First-principles data

## Mo₃Nb₂Ta [Cmm2, #35], (010) slab, d_slab = 11.4 Å
SevenNet-l3i5 (machine-learned potential) results
surface energy: 2.15 J/m2

## Ca4Cu3Al [Pmm2], neutral Al vacancy, 32-atom cell
HSE06 results
density of states within about 0.4 eV of the Fermi level: 0.539 states/eV per atom

## Au₂Pd₆Zr [C2/m, #12], (100) slab, d_slab = 16.8 Å
SevenNet-0 (machine-learned potential) results
surface energy: 1.24 J/m2

## BaO₄ [C2/c, #15]
PBEsol results
elastic Debye temperature: 238.5 K

## CoFe₆MnNi₆Pt₂ [Cm, #8]
r2SCAN results
magnetic moment: 1.77 μB/atom

## O₄SnZr [I4̄m2, #119], (100) slab, d_slab = 5.9 Å
LDA results
ionization potential: 6.52 eV

## KNbO3 [P4mm], Ru substituting for Nb, 1 in 8
optB88-vdW results
remark: doubtful: it includes the strain energy of another functional's geometry
substitution energy: 7.10 eV

## VWSi4 [P4/mmm], (101) surface, 8.8 Å film
PBEsol results
density of states within about 0.2 eV of the Fermi level: 0.615 states/eV per atom